Crystal; Symmetry; System; Method; Remark; Result
AsBe2P3Si2; C2; -; DFT (PBEsol); doubtful; "average electronic part of the relative permittivity 10.05; static refractive index n(0) averaged over directions 3.170"
Lu2Sc2N2O3; Cm; -; r2SCAN+D3(BJ)-ATM; -; "average electronic part of the relative permittivity 5.221; static refractive index n(0) averaged over directions 2.285"
AsBa4BrClRh; P2/m; -; EV93; doubtful; "average electronic part of the relative permittivity 6.475; static refractive index n(0) averaged over directions 2.545"
La2YCu3O6; C2/m; -; DFT (r2SCAN); -; "average electronic part of the relative permittivity 4.605; static refractive index n(0) averaged over directions 2.146"
Li2InYSe4; P2/m; -; r2SCAN+D3(BJ); doubtful; "average electronic part of the relative permittivity 6.987; static refractive index n(0) averaged over directions 2.643"
B2LiMg2N4Na; C222; -; DFT (PBEsol); -; "average electronic part of the relative permittivity 3.148; static refractive index n(0) averaged over directions 1.774"
Ag2Al2SSe3; C2; +1.2% axial strain in the [100] direction; DFT (PBEsol); doubtful; "average electronic part of the relative permittivity 7.074; static refractive index n(0) averaged over directions 2.660"
Ba3HfTi2O9; P-3m1; -; DFT (PBEsol); -; "average electronic part of the relative permittivity 5.923; static refractive index n(0) averaged over directions 2.434; optical anisotropy Δn (ne − no) -0.009"